DFT results

compound; symmetry; case; theory; least direct gap by G0W0 from r2SCAN [eV]; excess of the least direct gap over the band gap by G0W0 from r2SCAN [eV]
rhombohedral Cd1 Cs1 N3 O6; R3, rhombohedral; -; G0W0@r2SCAN; 5.69; 0.03
calcite-type ScBO3; R-3c; -; G0W0@r2SCAN; 7.59; 0.00
rhombohedral Br2 La2 Sn1; R3̄m, rhombohedral; -; G0W0@r2SCAN; 0.77; 0.36
rhombohedral K4 N3 P1; R3, rhombohedral; start: r²SCAN; G0W0@r2SCAN; 2.85; 0.16